First-principles data

formula  symmetry  case  method  remark  result
NbTe4W  -  two-dimensional crystal  GGA-PBE  doubtful: it includes the strain energy of another functional's geometry  enthalpy of formation -0.21 eV/atom
WAl4  I4/m  (110) surface, 13.9 Å film  WC  doubtful: it includes the strain energy of another functional's geometry  surface energy per unit area 1.74 J m⁻²
monoclinic GeN4Si2 (010)  #11  t_film = 7.4 Å  GGA-PBEsol  -  average distance from each atom to its closest neighbor 1.716 Å; slab thickness d between the centres of the outermost atoms 6.547 Å; minimum atomic pair distance r_min 1.615 Å
VWN2  Imm2  Ni substituting for V, 1 in 8  r²SCAN  -  lattice parameter a 2.815 Å; lattice parameter b 5.486 Å; c-axis lattice parameter 4.861 Å; average of the 6 shortest interatomic distances from the doping site 2.227 Å; relative variation of the volume per atom 0.185 %